Computed values

formula; symmetry; functional; rms displacement along one axis at 0 K (Sr) [Å]; rms displacement along one axis at 0 K (Sc) [Å]; rms displacement along one axis at 0 K (As) [Å]; rms displacement along one axis at 0 K (H) [Å]
SrScAsH2; Cmcm; r2SCAN; 0.042; 0.045; 0.041; 0.140